| Crystal | Method | Remark | Segregation energy relative to the same defect in bulk TiN (negative = favourable) [eV] |
|---|---|---|---|
| diffusion of the pair of substitutional Cu and a vacancy on N sites along the Σ13 (510)[001] symmetric tilt grain boundary in rock-salt TiN | GGA-PBEsol | not checked against measurements | -4.04 |